Calculated properties

Crystal  Space group  System  Functional  Remark  Result
wurtzite GaN  P63mc  Hg on Ga's site, charge +1, spin 1, about Cs symmetry, nucleus: Ga with 4 N at 1.93 to 1.95 Å, 3.91 Å from the atom with the most spin, mean of 2 alike  r2SCAN on HSE06 geometries  -  quadrupole coupling eQVzz/h of ⁶⁹Ga -7.28 MHz; net spin on the atom (in its Voronoi cell) 0.002 electrons
β-Ga2O3  -  Mo-on-Ga substitution, charge 0, spin 3/2, on the Ga site with 6 O at a mean 2.00 Å, about Cs symmetry, nucleus: Ga with 6 O at 1.93 to 2.09 Å, 3.12 Å from the atom with the most spin, mean of 2 alike  HSE06  -  quadrupole coupling eQVzz/h of ⁶⁹Ga 12.0 MHz; field-gradient asymmetry η 0.23; net spin on the atom (in its Voronoi cell) 0.006 electrons; net s spin on the atom (in its PAW sphere) 0.005 electrons; net p spin on the atom (in its PAW sphere) 0.001 electrons
corundum (Al2O3)  -  complex formed by an Al-site vacancy and a Ga-on-Al substitution, charge -1, spin 1, about C1 symmetry, nucleus: Ga with 6 O at 1.81 to 2.19 Å, part of the defect, 6.56 Å from the atom with the most spin  r2SCAN on HSE06 geometries  -  quadrupole coupling eQVzz/h of ⁶⁹Ga -17.2 MHz; net spin on the atom (in its Voronoi cell) 0.000 electrons
α-quartz SiO2  -  complex formed by interstitial Li and a Ga-on-Si substitution, charge -1, spin 1/2, about C1 symmetry, nucleus: Ga with 4 O at 1.85 to 2.11 Å, part of the defect and with the most spin  r2SCAN on HSE06 geometries  this charge is never the stable one  quadrupole coupling eQVzz/h of ⁶⁹Ga 28.7 MHz; net spin on the atom (in its Voronoi cell) 0.464 electrons
monoclinic ZrO2  P21/c  Cl on O's site next to Ga on Zr's site, charge -1, spin 1/2, on the O site with 3 Zr at a mean 2.09 Å, about C1 symmetry, nucleus: Ga with 5 O at 1.90 to 2.11 Å and 1 Cl at 2.34 Å, part of the defect, 4.63 Å from the atom with the most spin  PBEsol on HSE06 geometries  this charge is never the stable one; the sign means little, as η is near 1  quadrupole coupling eQVzz/h of ⁶⁹Ga -14.1 MHz